Calculated properties

1. orthorhombic magnesium mercury selenide MgHgSe₂ in Pmn2₁, no. 31: r²SCAN aa component of the lattice thermal conductivity tensor at room temperature (BTE with r2SCAN force constants) 1.24 W m⁻¹ K⁻¹, κL along b at room temperature (r2SCAN, phonon BTE) 0.54 W m⁻¹ K⁻¹, κL along c at room temperature (r2SCAN-BTE) 0.89 W m⁻¹ K⁻¹, phonon mean free path at 50% cumulative lattice thermal conductivity at room temperature (BTE, r2SCAN) 9.3 nm, isotopically pure average lattice thermal conductivity at room temperature (r2SCAN, BTE) 0.90 W m⁻¹ K⁻¹, 4-phonon to total scattering rate ratio τ_4ph⁻¹/τ_tot⁻¹ for heat-carrying modes at room temperature (r2SCAN) 34.4 %
2. rhombohedral zinc indium telluride Zn₃In₂Te₆ in R3, no. 146: r²SCAN+rVV10 net magnetization 0.00 μ_B/atom
3. InSn2Br5 in I4/mcm: DD-r²SCANH with spin-orbit coupling energy by which the lowest direct gap exceeds the band gap with the DD-r2SCANH functional 0.10 eV
4. Na4Ni5O10 in P-1: r²SCAN+U (remark: the magnetic order is undecided) largest atomic magnetic moment 1.66 Bohr magnetons, magnetization 0.00 T, energy advantage of parallel spin alignment over the best alternative arrangement -4 meV per magnetic atom
5. CaAl2Se4 in Cccm, (011) surface: r²SCAN+rVV10 IP 6.57 eV
6. chalcopyrite GaLiTe₂, (110) face: r²SCAN surface energy per unit area 0.33 J/m^2
7. rhombohedral BaNi₂As₂O₈ in R3̄, no. 148: HSE (remark: without scattering by spins) κph(300 K) along a from HSE06 Boltzmann transport calculations 2.77 W m⁻¹ K⁻¹, κL along b at room temperature (BTE, HSE06) 2.77 W m⁻¹ K⁻¹, κL,c (300 K, BTE, HSE06) 1.21 W m⁻¹ K⁻¹, Tr(κL)/3 of the isotope-pure crystal at room temperature from the phonon Boltzmann equation with HSE06 2.26 W m⁻¹ K⁻¹, HSE06 BTE lattice thermal conductivity κL in the best-conducting direction at room temperature 2.77 W m⁻¹ K⁻¹
8. tetragonal Fe₂Ba₂As₄O₁₁ in I4/mcm, no. 140, gap: HSE06, wavelength: 589, thickness: 500: r²SCAN+U with independent particles and HSE06's gap, at 589 nm sub-direct-gap refractive index n(589 nm) 2.00, birefringence at 589 nm (if below the direct band gap) 0.016